PET-OMat-S (machine-learned potential) gives Bi substituting for Cd (site 2 of 2) in Cd2GeSiP4 (I-4) (1 in 10) a substitution energy of 1.79 eV.

r2SCAN+rVV10 gives I substituting for Br in RhTe6Br3 (R-3c) (1 in 12) (remark: doubtful: it includes the strain energy of another functional's geometry) a substitution energy of 0.32 eV.